First-principles data

r2SCAN+SOC gives the tetragonal TaAs₂ (1 1 0) surface [I4/mmm] (9.6 Å thick film) a WF of 4.26 eV.

r2SCAN predicts that the tetragonal CuPdSrGe₂ (1 0 0) surface [I4̄m2] (6.5 Å thick film) has a WF of 3.71 eV.